Computed values

Crystal, Space group, Functional, Calculated band gap [eV]
Ag16Cu8RhO4(PO4)7, "P1, #1", DFT-HSE06, 1.31
KSn2Br5, "I4/mcm, #140", r²SCAN+rVV10, 2.50
BaTh(PO4)2, "C2/c, #15", DFT-HSE06, 7.50
InSb2Se3, "C2/m, #12", DFT-HSE06, 0.00